DFT-r2SCAN run on ZnTe, Al–P complex (Al_Zn–P_Te), trigonal C_3v center, charge q = 0 (remark: the defect has a further local mode, which wasn't calculated; further local modes may be missing) finished: Al–P bond length at the defect (64-site supercell, single k-point) = 2.346 angstrom, net spin magnetic moment = 0 Bohr magnetons